Calculated properties

HISS run on Ca5In [P4/mmm], neutral interstitial In (In_i), 24-atom cell finished: density of states within about 0.4 eV of the Fermi energy = 0.670 states/eV per atom
PBEsol run on Au2Ag7InSn2 [Amm2] finished: density of states within about 0.4 eV of the Fermi energy = 0.305 states/eV per atom